DFT results

We ran HSE06 on Ag2SeCl in #14 and found that its theoretical smallest valence-to-conduction band separation at the same k-point is 1.54 eV and its theoretical Eg^SOC is 1.38 eV.
We ran r2SCAN on Sc4PtAl3 in #123 and found that its reflectivity (450 nm) is 51 %, its reflectivity (550 nm) is 57 %, its reflectivity (633 nm) is 61 % and its reflectivity (650 nm) is 61 %.
We ran r2SCAN on HfCu4Be in R3m and found that its average partial charge on hafnium by Bader partitioning is 1.64 e, its average partial charge on copper by Bader partitioning is -0.72 e and its average partial charge on beryllium by Bader partitioning is 1.26 e.
When KCr2SnO8 in #1 is calculated with r2SCAN+U, the formation energy per atom is -1.81 eV per atom.
We ran HSE06 on Tl4CaMn3F12 in #229 and found that its theoretical electronic band gap is 4.06 eV.
When Zr3MnRh2 in P4/mmm is calculated with r2SCAN, the maximum sphere-projected spin moment is 3.51 μB.
We ran r2SCAN+U on Eu2ZnNiO6 in #14 and found that its magnetic moment per atom is 1.20 Bohr magnetons per atom.
We ran r2SCAN+rVV10 on TlLaTiO4 in #129 and found that its valence-band hole effective mass within the ab plane is 0.77 mₑ and its effective mass of holes in the c direction is 6.0 mₑ.
We ran r2SCAN+rVV10 shifted to the HSE06 gap on Cs2Rb3KBr6 in C2/m and found that its long-wavelength index of refraction is 1.61, its ε∞ is 2.59, its n(589 nm) is 1.63, its zero-frequency electronic birefringence Δn(0) is 0.001, its double refraction for 589 nm light is 0.001 and its Abbe number Vd is 38.
We ran r2SCAN on InGaS3 in #169 and found that its B/G is 1.71, its speed of sound (longitudinal) is 3.83 km s⁻¹, its transverse elastic wave velocity vt is 2.20 km s⁻¹, its mean sound speed is 2.44 km s⁻¹, its characteristic Debye temperature Θ is 252 K and its theoretical minimum κL is 0.55 W m-1 K-1.
When PbSb2O6 in P-31m is calculated with r2SCAN, the 6s orbital population per Pb atom (occupied states) is 1.9, the band center ε_6s − E_VBM of occupied Pb states is -5.24 eV, the 6p orbital population per Pb atom (occupied states) is 0.8, the band center ε_6p − E_VBM of occupied Pb states is -3.45 eV, the 5s orbital population per Sb atom (occupied states) is 0.7 and the band center ε_5s − E_VBM of occupied Sb states is -8.56 eV.
We ran r2SCAN on Nb5Al in Cmmm and found that its elastic stiffness constant C11 is 216 GPa, its elastic stiffness constant C12 is 143 GPa, its elastic stiffness constant C13 is 135 GPa, its elastic stiffness constant C22 is 233 GPa, its elastic stiffness constant C23 is 134 GPa and its elastic stiffness constant C33 is 228 GPa.
We ran r2SCAN+rVV10 on Zn2AsI in #122 and found that its dNN(Zn–As) is 2.36 Å and its dNN(Zn–I) is 2.87 Å.
We ran r2SCAN on NaBe2GaCl6 in #15 and found that its formation energy per atom is -1.54 eV per atom.
We ran r2SCAN on NiTa8C4S8 in #166 and found that its magnetisation μ0M is 0.060 T and its Fermi-level spin polarization is -5 %.
We ran r2SCAN on Ca2PtP in Amm2 and found that its 5d orbital population per Pt atom (occupied states) is 9.3, its barycentre of the filled part of the Pt 5d band referenced to the Fermi energy is -3.60 eV, its 3p orbital population per P atom (occupied states) is 4.5 and its barycentre of the filled part of the P 3p band referenced to the Fermi energy is -3.51 eV.